* V_O–2H complex near the HfO$_{2}$/GaN(0001) interface, HfO$_{2}$/GaN interface #1 (Ga-polar, (0001)), 0.8 Å on the amorphous HfO$_{2}$ side: r²SCAN (remark: one site in one model; a metastable level in HSE06; the passivant doesn't stay bonded at the defect; includes a wider rearrangement of the stack; the same calculation in HSE06 missed its lab check) transition level above valence band of GaN (+4/+3) 0.91 eV, transition level above valence band of GaN (+1/0) 0.01 eV